{"formula": "Si", "case": "tin–carbon complex (Sn_Si–C_i), charge -1, spin 1/2, about Cs symmetry, nucleus: Si with 4 Si at 2.33 to 2.36 Å, 3.72 Å from the atom with the most spin, mean of 2 alike", "xc": "PBEsol on HSE06 geometries", "remark": "probably depends on the cell's size; the isotropic part lacks core polarization", "isotropic ²⁹Si hyperfine coupling a [MHz]": -12.4, "axial ²⁹Si hyperfine coupling b (A∥ = a + 2b) [MHz]": -2.17}
{"formula": "amorphous phase of In-Ga-Zn-O with 1:1:4 cation stoichiometry", "case": "O atom (neighbours Zn at 1.97 Å (which has 5 O), Zn at 1.97 Å (4 O), Zn at 2.00 Å (4 O); H at 2.26 Å; 2.26 Å from the defect) with the most spin in its sphere at interstitial H (charge 0; as H on metal; nearest metals Zn at 1.8 Å, Zn at 1.9 Å, Zn at 2.9 Å, Zn at 2.9 Å and Ga at 3.2 Å)", "xc": "LAK on r2SCAN geometries", "remark": "a learned potential made the glass; this form is never the stable one in HSE06", "net s spin on the atom (in its PAW sphere) [electrons]": 0.009, "net p spin on the atom (in its PAW sphere) [electrons]": 0.256}
{"formula": "the reaction NH3* + O* → NH2* + OH* on Ru(0001)", "xc": "rev-vdW-DF2", "N-H distance in the transition state (breaking bond) [Å]": 2.07, "H-O distance in the transition state (forming bond) [Å]": 0.99, "magnitude of the transition state's imaginary frequency (rigid slab) [cm-1]": 85, "net Bader charge on the adsorbate in the transition state [e]": -0.81, "zero-point correction to the forward barrier [eV]": -0.09}
{"formula": "an extra Si atom in amorphous Ta75Si25", "case": "relaxed from the largest voids, mean over sites", "xc": "DFT (r2SCAN)", "remark": "this method missed its lab check; a learned potential made the glass; single hops understate the barrier to diffusion", "barrier of the easiest single hop [eV]": 1.01, "solution energy at the easiest hop's saddle (against bulk Si) [eV]": 1.05}
{"formula": "SiCl overlayer on W(110)", "case": "simulation cell of 1.14 nm² in the surface plane", "xc": "rev-vdW-DF2", "mean formation energy per adsorbate (0.9 per nm², against SiH4(g), HCl(g) and H2(g)) [eV]": -2.58, "mean formation energy per adsorbate (3.5 per nm², against SiH4(g), HCl(g) and H2(g)) [eV]": -2.66, "mean formation energy per adsorbate (5.3 per nm², against SiH4(g), HCl(g) and H2(g)) [eV]": -2.60, "mean formation energy per adsorbate (7.0 per nm², against SiH4(g), HCl(g) and H2(g)) [eV]": -2.56, "mean formation energy per adsorbate (8.8 per nm², against SiH4(g), HCl(g) and H2(g)) [eV]": -2.38, "mean formation energy per adsorbate (10.5 per nm², against SiH4(g), HCl(g) and H2(g)) [eV]": -2.23}
{"formula": "substitutional In at a site 2.5 Å below the Cu(110) surface", "xc": "rev-vdW-DF2", "remark": "this method missed its lab check on pure metals", "substitution energy (In taken from gaseous InH3 minus 3/2 H2, Cu returned to solid Cu) [eV]": -1.69, "segregation energy (from the like site 3.7 Å deep, negative if this site is favored) [eV]": 0.02}
{"formula": "one indium atom incorporated on the ruthenium sublattice of RuAl at 4.3 Å below the aluminum-terminated (100) face", "xc": "rev-vdW-DF2", "height of In above the clean surface's top atoms [Å]": -4.26, "displacement of In from the lattice site [Å]": 0.04, "distance from In to the nearest Al [Å]": 2.77, "distance from In to the nearest Ru [Å]": 2.91, "Bader charge of In [e]": -0.32, "largest displacement of a host atom [Å]": 0.22}
{"formula": "bcc Mo(110) / D022 Al3Hf(112) junction", "case": "layers bottom-up, 12:3 surface cells, max. strain 0.8%, close-packed directions parallel", "xc": "PBEsol + Landauer transport", "remark": "the same calculation in r2SCAN missed its lab check on sharp joins of pure metals; an idealized interface", "specific resistance [fΩ m²]": 1.79, "mean electron reflection probability (incident from the lower Mo) [%]": 73.9, "mean electron reflection probability (incident from the upper Al3Hf) [%]": 36.6, "Landauer conductance per area [×10¹⁵ S/m²]": 0.3087}
{"formula": "cleavage of the Si–C bond by aqueous OH⁻ in the Si(NH2)3-CH2SiH3 cluster model of SiCN", "case": "3 added explicit waters, c(etchant) = 1 mol/L, along the associative path", "xc": "r2SCAN-D4/SMD//B3LYP-D4", "remark": "this method missed its lab check; the change with temperature is unreliable", "log10 of the Eyring rate per bond in s⁻¹ (80 °C, 1 mol/L of etchant)": -3.4}
{"formula": "3R-MoS2", "sg": "R3m, rhombohedral", "case": "hydrogen substitutional on sulfur (HS), at the 3a Wyckoff position with 3 Mo nearest neighbours, average distance 2.40 Å", "xc": "DD-RSH-CAM", "remark": "this method missed its lab check", "highest stable charge [e]": 1, "lowest stable charge [e]": -1}
{"formula": "aqueous-phase transformation of octahedral [La(OH)4(H2O)2]⁻ (S = 0) into trigonal bipyramidal [La(OH)4(H2O)]⁻ (S = 0)", "case": "stoichiometry completed with H₂O(l)", "xc": "ωB97M-V/SMD//B3LYP-D4 with 12 explicit outer waters and a learned potential's vibrations", "remark": "not checked against measurements; unsure by about 10 kJ/mol", "standard Gibbs energy change at 25 °C [kJ/mol]": 15.0}
{"formula": "thiophene adsorbed on Mo(110), with half a layer of O in threefold hollows (2×1)", "case": "coverage 0.89 per nm², intact", "xc": "rev-vdW-DF2", "remark": "not checked against measurements", "adsorption energy (negative if bound) [eV]": -0.73}